First-principles data

crystal	space group	method	remark	enthalpy of formation [eV/atom]
HfTiZrN$_3$	Imm2	HSE06	-	-1.78
CdIr$_7$	Fm$\bar{3}$m	SCAN	-	0.18
ordered CuAlS$_{0.5}$Se$_{1.5}$	C2	HSE06	-	-0.85
YCsSTe	R3m	TM	-	-1.70
Ti4AlSn	C2/m	PBEsol	-	-0.32
ordered GeS$_{0.25}$Se$_{0.5}$Te$_{0.25}$	Cmmm	HSE06	-	-0.09
Ni$_2$CaSiAs	I4mm	LDA	-	-0.77
Al$_2$Pt$_2$LaSc	P$\bar{3}$m1	mBEEF	-	-1.19
Zr3C2	P-3m1	PET-MAD-S 1.6 (machine-learned potential)	-	-0.88
TiSe$_3$	P2$_1$/m	HSE06+D3(BJ)	-	-0.98
TaAlSe$_4$	P2/c	LDA	doubtful: it includes the strain energy of another functional's geometry	-0.66
Ga$_3$Cu$_2$	P$\bar{3}$m1	RPA@r²SCAN	-	-0.06
PdIrGe$_4$	P4/mmm	BLYP	doubtful: it includes the strain energy of another functional's geometry	-0.07
InVO$_2$	R$\bar{3}$m	HSE06	doubtful: the cells may be in different spin or electronic states, so their differences needn't come from the stated change	-2.00
CuNiLaSi	P6$_3$mc	r2SCAN	-	-0.53
Mg4P6N12S	I-43m	MACE-MPA-0 (machine-learned potential)	-	-0.92
SnAuBa	P6$_3$/mmc	r²SCAN+SOC	-	-0.78
CoFeCaP$_2$	I$\bar{4}$m2	HSE06	-	-0.55
CuMoBa$_2$N	P4/mmm	vdW-DF-cx	-	-0.10
CuZn$_2$Au$_6$	P$\bar{1}$	PBEsol	-	-0.14
In$_4$BAs$_5$	Imm2	r2SCAN	-	-0.19
ordered AuPTe$_{0.5}$Se$_{1.5}$	P1	r2SCAN	doubtful: it includes the strain energy of another functional's geometry	-0.05
W$_2$TaHfC$_4$	Cmmm	SevenNet-l3i5 (machine-learned potential)	-	-0.31
Rh$_4$Cr	I4/mmm	LDA	-	-0.04